First-principles data

r2SCAN+U run on NiCr2O7 [P21] finished: maximum magnetic moment on an individual atom = 1.67 μB, net magnetization = 0.00 T, lowest energy among non-FM spin configurations, referenced to FM = -2 meV per magnetic atom
r2SCAN+U run on PdF2-type NiF2 [Pa-3] finished: maximum magnetic moment on an individual atom = 1.76 μB, net magnetization = 0.00 T, lowest energy among non-FM spin configurations, referenced to FM = -11 meV per magnetic atom [experiment: NiF2 (rutile, P42/mnm): ordered moment = 2 μB (for Ni)]
DFT (r2SCAN) run on TbReCo [P3m1] (remark: 4f moments left out) finished: maximum magnetic moment on an individual atom = 1.82 μB, net magnetization = 0.00 T, magnitude of the spin polarization at the Fermi level = 0.00 %, lowest energy among non-FM spin configurations, referenced to FM = -12 meV per magnetic atom
r2SCAN+U run on La5V2O12 [C2, monoclinic] (remark: the magnetic order is undecided) finished: maximum magnetic moment on an individual atom = 0.75 μB, net magnetization = 0.04 T, lowest energy among non-FM spin configurations, referenced to FM = 0.0 meV per magnetic atom
r2SCAN+U run on Ba2MnTiO6 [Fm-3m, cubic] finished: maximum magnetic moment on an individual atom = 2.64 μB, net magnetization = 0.00 T, lowest energy among non-FM spin configurations, referenced to FM = -14 meV per magnetic atom
r2SCAN+U run on CaMg30TiO32 [P4/mmm, tetragonal] finished: maximum magnetic moment on an individual atom = 1.33 μB, net magnetization = 0.04 T, lowest energy among non-FM spin configurations, referenced to FM = 1 meV per magnetic atom
DFT (r2SCAN) run on NaPt3O6 [Cmmm, orthorhombic] (remark: the magnetic order is undecided) finished: maximum magnetic moment on an individual atom = 0.19 μB, net magnetization = 0.06 T, magnitude of the spin polarization at the Fermi level = 51 %, lowest energy among non-FM spin configurations, referenced to FM = 0.0 meV per magnetic atom
DFT (r2SCAN) run on MnCuSn4 [P4/mcc, tetragonal] finished: maximum magnetic moment on an individual atom = 3.50 μB, net magnetization = 0.00 T, magnitude of the spin polarization at the Fermi level = 0.00 %, lowest energy among non-FM spin configurations, referenced to FM = -62 meV per magnetic atom
r2SCAN+U run on CuMg5O6 [C2/m] finished: maximum magnetic moment on an individual atom = 0.69 μB, net magnetization = 0.00 T, lowest energy among non-FM spin configurations, referenced to FM = -1 meV per magnetic atom
DFT (r2SCAN) run on Fe7Sn [Im-3m, cubic] finished: maximum magnetic moment on an individual atom = 2.85 μB, net magnetization = 2.08 T, magnitude of the spin polarization at the Fermi level = 21 %, lowest energy among non-FM spin configurations, referenced to FM = 156 meV per magnetic atom
r2SCAN+rVV10 run on BaWO3 [Pm-3m, cubic] finished: maximum magnetic moment on an individual atom = 0.57 μB, net magnetization = 0.00 T, magnitude of the spin polarization at the Fermi level = 0.00 %, lowest energy among non-FM spin configurations, referenced to FM = -15 meV per magnetic atom
DFT (r2SCAN) run on Dy3Fe2B10 [P2/m, monoclinic] (remark: 4f moments left out; the magnetic order is undecided) finished: maximum magnetic moment on an individual atom = 1.80 μB, net magnetization = 0.00 T, magnitude of the spin polarization at the Fermi level = 0.00 %, lowest energy among non-FM spin configurations, referenced to FM = -1 meV per magnetic atom
r2SCAN+rVV10 run on Al5Se8 [P-4, tetragonal] (remark: the magnetic order is undecided) finished: maximum magnetic moment on an individual atom = 0.12 μB, net magnetization = 0.04 T, magnitude of the spin polarization at the Fermi level = 100 %
r2SCAN+U run on Cs5CuNi2Al2O10 [P1, triclinic] (remark: the magnetic order is undecided) finished: maximum magnetic moment on an individual atom = 0.86 μB, net magnetization = 0.00 T, lowest energy among non-FM spin configurations, referenced to FM = 0.0 meV per magnetic atom
DFT (r2SCAN) run on TaFeRuIn [F-43m, cubic] finished: maximum magnetic moment on an individual atom = 2.35 μB, net magnetization = 0.00 T, magnitude of the spin polarization at the Fermi level = 0.00 %, lowest energy among non-FM spin configurations, referenced to FM = -51 meV per magnetic atom
DFT (r2SCAN) run on ScCrS3 [P6_322, hexagonal] finished: maximum magnetic moment on an individual atom = 2.60 μB, net magnetization = 0.00 T, lowest energy among non-FM spin configurations, referenced to FM = -105 meV per magnetic atom
DFT (r2SCAN) run on Mn3Te [Pmmn, orthorhombic] finished: maximum magnetic moment on an individual atom = 3.83 μB, net magnetization = 0.49 T, magnitude of the spin polarization at the Fermi level = 34 %, lowest energy among non-FM spin configurations, referenced to FM = -223 meV per magnetic atom
DFT (r2SCAN) run on RaInO3 [Pm-3m, cubic] finished: maximum magnetic moment on an individual atom = 0.33 μB, net magnetization = 0.15 T, magnitude of the spin polarization at the Fermi level = 100 %, lowest energy among non-FM spin configurations, referenced to FM = 18 meV per magnetic atom
r2SCAN+U run on BaCo(SO4)2 [R-3, rhombohedral] (remark: the magnetic order is undecided) finished: maximum magnetic moment on an individual atom = 2.66 μB, net magnetization = 0.23 T, lowest energy among non-FM spin configurations, referenced to FM = 0.0 meV per magnetic atom
r2SCAN+U run on NiAlBO4 [Pnma, orthorhombic] finished: maximum magnetic moment on an individual atom = 1.71 μB, net magnetization = 0.00 T, lowest energy among non-FM spin configurations, referenced to FM = -4 meV per magnetic atom
DFT (r2SCAN) run on Gd2Si2O7 [P21/c] (remark: the magnetic order is undecided) finished: maximum magnetic moment on an individual atom = 6.88 μB, net magnetization = 0.00 T, lowest energy among non-FM spin configurations, referenced to FM = -1 meV per magnetic atom
DFT (r2SCAN) run on Ce2O2Te [I4/mmm] finished: maximum magnetic moment on an individual atom = 0.92 μB, net magnetization = 0.22 T, lowest energy among non-FM spin configurations, referenced to FM = 2 meV per magnetic atom
DFT (r2SCAN) run on Fe2P-type Mn2P (remark: the magnetic order is undecided) finished: maximum magnetic moment on an individual atom = 3.47 μB, net magnetization = 1.29 T, magnitude of the spin polarization at the Fermi level = 33 %, lowest energy among non-FM spin configurations, referenced to FM = -26 meV per magnetic atom [experiment: ordered moment = 1.68 μB (hexagonal, for Mn, 4.2 K, Mn II site)]
DFT (r2SCAN) run on Hf3ZrNb2Al2 [P-6m2] (remark: the magnetic order is undecided) finished: maximum magnetic moment on an individual atom = 0.10 μB, net magnetization = 0.01 T, magnitude of the spin polarization at the Fermi level = 5 %
DFT (r2SCAN) run on Ca3ThGe4 [Pmm2, orthorhombic] finished: maximum magnetic moment on an individual atom = 0.10 μB, net magnetization = 0.03 T, magnitude of the spin polarization at the Fermi level = 21 %
r2SCAN+U run on Nb2VO4 [Cm, monoclinic] finished: maximum magnetic moment on an individual atom = 2.20 μB, net magnetization = 0.00 T, lowest energy among non-FM spin configurations, referenced to FM = -138 meV per magnetic atom
r2SCAN+rVV10 run on PbCuCrS3 [Pnma, orthorhombic] (remark: the magnetic order is undecided) finished: maximum magnetic moment on an individual atom = 2.75 μB, net magnetization = 0.31 T, lowest energy among non-FM spin configurations, referenced to FM = -0.7 meV per magnetic atom
r2SCAN+rVV10 run on Ba3Ag2 [R-3] (remark: the magnetic order is undecided) finished: maximum magnetic moment on an individual atom = 0.04 μB, net magnetization = 0.02 T, magnitude of the spin polarization at the Fermi level = 9 %
DFT (r2SCAN) run on Pb7Mn2Si6O21 [R-3, rhombohedral] finished: maximum magnetic moment on an individual atom = 4.33 μB, net magnetization = 0.00 T, lowest energy among non-FM spin configurations, referenced to FM = -5 meV per magnetic atom
DFT (r2SCAN) run on Li2Ni2H3 [Cmmm, orthorhombic] finished: maximum magnetic moment on an individual atom = 0.38 μB, net magnetization = 0.00 T, magnitude of the spin polarization at the Fermi level = 0.00 %, lowest energy among non-FM spin configurations, referenced to FM = -9.3 meV per magnetic atom
DFT (r2SCAN) run on Sc6ZrTe9 [P-31m] (remark: the magnetic order is undecided) finished: maximum magnetic moment on an individual atom = 0.25 μB, net magnetization = 0.02 T, magnitude of the spin polarization at the Fermi level = 0.00 %, lowest energy among non-FM spin configurations, referenced to FM = 3 meV per magnetic atom
OFR2 run on Fe4Ni [I4/m, tetragonal] finished: maximum magnetic moment on an individual atom = 2.64 μB, net magnetization = 2.31 T, magnitude of the spin polarization at the Fermi level = 57 %, lowest energy among non-FM spin configurations, referenced to FM = 93 meV per magnetic atom [experiment: Fe0.8Ni0.2 (alloy): saturation moment per atom = 2.22 μB]